Calculated properties

| Compound | Space group | Case | Functional | Remark | Result |
|---|---|---|---|---|---|
| aqueous cleavage of the Si-O bond of Si(OH)2(O⁻)-OSiH3 (a cluster model of SiO2 in an alkali) by water (helped by H3PO4) | - | 3 further explicit waters, etchant at 1 mol/L, associative path | ωB97M-V/C-PCM//B3LYP-D4 | this method missed its lab check | ΔG‡ at 25 °C (maximum rise in G from the reactants or any prior minimum) 60.0 kJ mol⁻¹; log10 of the Eyring rate constant per bond (s⁻¹) at 25 °C and 1 M etchant 2.3 |
| Al3Ni2(10-12) surface | P-3m1 | outer planes as cut: Al/AlNi/AlNi/Al at depths of 0.0/0.7/1.3/2.0 Å, axes: 4.0 × 4.0 × 4.9 Å | optB88-vdW//rev-vdW-DF2 | not checked against measurements | surface energy σ (at mid-range chemical potentials) 1.90 J/m2 |
| 4H-SiC(0001), with one H on each top Si atom | - | surface Si atom (bonded to 3 C, and to F of the adsorbate; 0.1 Å below the adsorbate-free surface's top heavy atom) beside reacted XeF2 (split into Xe (with no bond to the surface), HF (with H from the slab, with no bond to the surface) and F (on Si)), coverage 1.02 per nm² | r2SCAN+rVV10 | other products may be lower | Si-C bond distance 1.86 Å; length of the Si-F bond to the adsorbed species 1.62 Å |
| otherwise H-covered Si(001)-2×1 | - | reaction Si2H6(g) → SiH3* + SiH3* (dissociative adsorption; SiH3 goes to the Si atom and SiH3 to the Ga atom) at the two atoms of one dimer (bare Si and bare Ga), 2.36 nm² cell | r2SCAN+rVV10 | - | change in activation energy on including ZPE, with the adsorbed state as the initial state -0.06 eV; zero-point vibrational energy (ZPVE) correction to the TS energy, relative to the separated reactants -0.03 eV; ZPE correction to the adsorption energy of the unreacted adsorbed state 0.03 eV; zero-point vibrational energy (ZPVE) correction to the reaction energy of the product relative to the separated reactants -0.01 eV |
| Pca2₁ ZrO2 with 6.25% Gd on cation sites, compensated by vacancies on 1.56% of O sites | - | (001) film at -2% biaxial strain, one quasi-random Zr30Gd2O63 cell, single domain, axis 1 the long one and 3 along the polarization as counted from fluorite | r2SCAN+rVV10 | - | elastic constant C33 without internal-strain relaxation 447 GPa |
| a-InGaZnO4 (cooling rate 270 K/ps) | - | In atom (bonded to 5 O; 2.98 Å from the defect) at interstitial H (charge -1; as a hydroxyl; nearest metals In at 2.6 Å, In at 2.7 Å, Ga at 2.8 Å, In at 2.8 Å and In at 3.0 Å) | LAK on r2SCAN geometries | such values missed their lab check, which had only other elements; a learned potential made the glass; metals trap two of the electrons, and in HSE06 such forms are almost never as stable as charge +1; includes a lasting rearrangement of the glass; the sign means little, as η is near 1 | ¹¹⁵In quadrupolar coupling constant C_Q -145 MHz |
| gas-phase ion-pair formation e⁻ + GaH(NEtMe) → Ga(NEtMe)⁺ + H⁻ + e⁻ | - | - | CCSD(T)//ωB97X-D3(BJ) | not checked against measurements | thermodynamic energy threshold E_thr at 0 K 8.02 eV |
| cristobalite-like GeSe2 | I-42d | Ta_Ge, in the growth that favours it most, with chemical potentials relative to the elements of -1.97 eV for Ta and -0.06 eV for Ge | r2SCAN+rVV10 with HSE06 band edges | not checked against measurements | ΔEf(q = +1) with the Fermi energy at the VBM 0.45 eV; ΔEf(q = 0) with the Fermi energy at the VBM 1.54 eV; ΔEf(q = -1) with the Fermi energy at the VBM 3.13 eV; ΔEf(q = -2) with the Fermi energy at the VBM 4.95 eV; ΔEf(q = -3) with the Fermi energy at the VBM 7.49 eV; defect formation energy at mid-gap 1.54 eV |
| amorphous In-Ga-Zn-O (In:Ga:Zn = 4:1:1) | - | 10 non-hydroxyl O atoms (those within 4 Å of the defect) at interstitial H (charge +1; as a hydroxyl; nearest metals In at 2.6 Å, In at 2.6 Å, In at 2.7 Å, In at 3.2 Å and In at 3.5 Å) | r2SCAN | not checked against measurements; a learned potential made the glass; the structure isn't a minimum in HSE06; without the cell's charged background, about 0.2 eV higher per unit of positive charge | mean initial-state ΔEB(O 1s) relative to the same atoms with no defect 0.02 eV |
| formation of CH3C* and H* from adsorbed CH3CH on (010)-oriented ScSi with Sc/Si surface termination (Miller indices for c < a < b) | - | - | RPBE//rev-vdW-DF2 | not checked against measurements | reaction energy with each species adsorbed separately -0.19 eV |
| CNH2(a) → CNH(a) + H(a) on the Ni(111) facet | - | - | optB88-vdW//rev-vdW-DF2 | the same calculation in rev-vdW-DF2 missed its lab check | energy barrier for the surface reaction from the adsorbed initial state 1.40 eV |
| wurtzite-type GaN with lutetium substituted on 33.3% of the cation sites | - | stress-free, one quasi-random Ga32Lu16N48 cell | PBEsol | not checked against measurements | clamped static relative permittivity perpendicular to the c axis 11.03; static dielectric constant parallel to c at constant strain, ε∥^S 13.62 |
| aqueous cleavage of the In-O bond of In(OH)2(H2O)-OSi(OH)3 (a cluster model of a silicate of In) by acid hydrolysis with H3O⁺ | - | 3 further explicit waters, etchant at 1 mol/L, hydrolysis | r2SCAN-D4/SMD//B3LYP-D4 | this method missed its lab check; includes the metal's uptake of water; the metal may hold too few waters; forms with a further bridge, which can be much lower, were left out | Gibbs free energy of the reactant complex relative to the separated reactants at 25 °C -61.7 kJ mol⁻¹; free energy barrier to In–O bond breaking measured from the isolated reactants at 25 °C -22.1 kJ mol⁻¹; ΔGPC relative to isolated reactants (T = 25 °C) -30.3 kJ mol⁻¹ |
| an O vacancy with added H near the interface of amorphous SiO2 on amorphous InGaZnO4 | - | 1.3 Å into the amorphous InGaZnO4 from interface 1 | HISS | one site in one model; the passivant doesn't stay bonded at the defect; includes a wider rearrangement of the stack; not checked against measurements | hydrogen binding energy (positive when bound, relative to the free atom) for a charge-conserving reaction at q = +1 3.53 eV; energy gain on capture of a free H atom (positive if bound), Fermi level at the a-InGaZnO4 conduction band minimum 2.64 eV |
| pseudomorphic Pd overlayer on Hf(0001) | - | 2 monolayers | r2SCAN+rVV10 | the slab's magnetism may be an artefact | work function 5.05 eV; nearest-neighbor distance from the first layer to substrate Hf 2.66 Å; unsigned Hirshfeld spin moment per atom in the outermost layer 0.00 μ_B; surface-layer d-band centre with respect to the Fermi level -1.19 eV |
| beta-Ga2O3 | - | Fe_Ga, charge 0, spin 5/2, on the Ga site with 6 O at a mean 2.00 Å, about Cs symmetry, nucleus: O with 2 Ga at 1.83 to 1.95 Å and 1 Fe at 1.96 Å, 1.96 Å from the atom with the most spin, mean of 2 alike | HSE06 | - | l = 1 component of the spin population in the atom's PAW sphere 0.107 electrons |
| free pair of neutral gallium and platinum atoms | - | lowest electronic state found, head-on collision, by centre-of-mass energy | scalar-relativistic ωB97M-V | not checked against measurements; lacks spin-orbit coupling, which matters here | turning-point distance for a collision energy of 1 eV 1.766 Å; turning-point distance for a collision energy of 3 eV 1.701 Å; turning-point distance for a collision energy of 10 eV 1.564 Å; turning-point distance for a collision energy of 30 eV 1.377 Å; turning-point distance for a collision energy of 100 eV 1.133 Å |
| gas-phase adduct of BCl3 with N2H4 preceding protonolysis to BCl2NHNH2 and HCl | - | singlet | ωB97X-D3(BJ) | - | molar entropy at 298 K and 1 bar referenced to the isolated reactants -164.5 J/(mol K); Hirshfeld charge of the first reactant fragment -0.40 e |
| gas-phase ion-pair formation e⁻ + PMe2(iPr) → PMe(iPr)⁺ + CH3⁻ + e⁻ | - | - | ωB97M-V//ωB97X-D3(BJ) | not checked against measurements | thermodynamic energy threshold E_thr at 0 K 10.36 eV |
| Ge | Fd-3m | 30° Shockley partial, Burgers vector 1/6⟨112⟩, line along ⟨110⟩, glide plane (111), core structure: glide set, with its core atoms paired along the line, dipole array with cores 19 Å apart | r2SCAN | not checked against measurements | minimum Ge-Ge bond length in the core 2.41 Å; maximum Ge–Ge bond length at the dislocation core 2.57 Å |
| cyclo-C(CC)CHCH(O)CHCH adsorbed on Ru(10-11) | - | - | rev-vdW-DF2 | this method missed its lab check | formation energy taking CH4(g), H2O(g) and H2(g) as reference states 6.46 eV |
| zinc-blende SiGe | F-43m | interstitial Co, an ordered alloy, net spin 2 μB at charge +1 and 3 μB at charge 0 | DD-r2SCAN | such values missed their lab check | vertical emission energy for recombination of a conduction band electron with the defect in charge state +1 0.16 eV; vertical electron photoionization energy of the defect in charge state 0 0.19 eV; vertical emission energy for recombination of a valence band hole with the defect in charge state 0 0.91 eV; vertical photoionisation energy for hole release from charge state +1 0.94 eV |
| N vacancy in a stack of orthorhombic Hf0.5Zr0.5O2 between TiN(111) electrodes with 5.6 more O per nm² | - | 3.5 Å inside the electrode from interface 1, at a site bonded to 6 Ti, 6.3×10¹³ per cm² | PBEsol | one site in one model; the oxide holds a little charge at the Fermi level; only its sign was checked against measurements | ΔSBH for electrons (positive = increase in effective work function) -0.01 eV |
| gas-phase dissociation SiF2(NEtMe) → SiF(NEtMe) + F | - | - | ωB97M-V//ωB97X-D3(BJ) | not checked against measurements | bond strength (BDE, 0 K) 4.32 eV |